m-zirconium(IV) oxide, point defect Cl_O, charge +1, at a 3-fold site of O, C1 symmetry, atom: the defect's Cl, with 3 Zr and 9 O as neighbours
functional: HSE06 at r2SCAN's lattice
Einstein wavenumber ν̃_E in the stiffest direction with the remaining atoms held fixed: 439 1/cm